Compound & Symmetry & Theory & E$_{f}$ [eV/atom] \\
\hline
C$_{6}$Nb$_{5}$Si & P31m, No. 157 & PBEsol & -0.24 \\
K2Na2OCl2 & I4/mmm & PBEsol & -1.51 \\
Ga2AlSbAs2 & P3m1 & r2SCAN & -0.36 \\
Tb2NiCd8 & P4/mmm & PBE & -0.18 \\
Ge$_{2}$SnTe$_{3}$ & P4/mmm, No. 123 & r2SCAN & -0.06 \\
Cd$_{3}$SeTe$_{2}$ & I$\bar{4}$m2, No. 119 & PBEsol & -0.43 \\
CdZn & P-6m2 & PW91 & 0.09 \\
barium silicide Ba$_{2}$Si$_{3}$ & Imm2, No. 44 & MACE-MPA-0 (machine-learned potential) & -0.30 \\